## Ti5B6 (space group Cmmm), Zr on the Ti site (site 3 of 3), 1 in 20
r2SCAN+SOC results
density of states within about 0.4 eV of the Fermi level: 0.447 states/eV per atom

## Ga4Al4N7P (space group Cm), neutral N vacancy (site 4 of 7), 32-atom cell, from the pure elements
PET-OMat-S (machine-learned potential) results
defect formation energy: 3.30 eV

## SrZn3Ga (space group I4mm), Al on the Ga site, 1 in 5
PET-MAD-S 1.6 (machine-learned potential) results
substitution energy: 0.43 eV

## PtAg3(100) slab (space group I4/mmm), 6.1 Å film
GGA-PBEsol results
density of states within about 0.2 eV of the Fermi level: 0.320 states/eV per atom

## B1 InN, Br on the N site, 1 in 16
MS-PBEl results
calculated gap between filled and empty levels: 0.000 eV

## half-Heusler VRuSb (space group F-43m), Os on the Ru site, 1 in 8
SCAN results
calculated widest gap near the Fermi level: 0.402 eV
calculated gap between filled and empty levels: 0.402 eV

## In3N2P (space group Cmc2_1), Cd on the In site (site 3 of 3), 1 in 12
r2SCAN+D3(BJ)-ATM results
substitution energy: 1.21 eV

## Ta5Fe(110) slab (space group P4/mmm), 9.0 Å film
HSE06 results
density of states within about 0.2 eV of the Fermi level: 0.715 states/eV per atom
spin polarisation near the Fermi level: -4.45 %
largest spin moment on one atom: 2.777 μB

## ScOBr (space group Pmmn), 2D sheet, 2 layers
r2SCAN+D3(BJ) results
mean distance to the nearest neighbour: 2.266 Å

## Ti2SiAs3 (space group P-4m2)
optB88-vdW results
density of states within about 0.4 eV of the Fermi level: 0.339 states/eV per atom

## MgO2 (space group Pa-3), B on the O site, 6.25% B
PBEsol+D3(BJ) results
net spin moment of the cell: 1 μB
largest spin moment on one atom: 0.112 μB

## BiNbO4 (space group C2/c), Mo on the Nb site, 1 in 4
HSE06 results
calculated gap between filled and empty levels: 1.885 eV
net spin moment of the cell: 1 μB
largest spin moment on one atom: 0.564 μB

## Sr2Ni4SnSb3 (space group P-4m2), neutral Sn on the Ni site (site 1 of 3), 30-atom cell
LDA results
density of states within about 0.4 eV of the Fermi level: 0.523 states/eV per atom

## ordered Sc2In0.5Ga0.5N(11-20) slab (space group P-6m2), 8.0 Å film
r²SCAN results
work function: 2.91 eV

## FeAlSi (space group I4mm), neutral Fe-on-Al antisite, 27-atom cell, from the pure elements
GGA-PBEsol results
defect formation energy: 0.21 eV

## Y2MnSeS3 (space group R-3m)
r²SCAN results
largest spin moment on one atom: 4.374 μB